substitutional S at the Ni site of the Σ5 (310)[001] symmetric tilt grain boundary in CsCl-type NiAl, solute coverage of one atom per 0.78 nm² | PBEsol (remark: not checked against measurements; the solute relaxes over 1 Å off that site) | energy change on moving the solute from a substitutional site in bulk NiAl to the most stable segregation site: -1.69 eV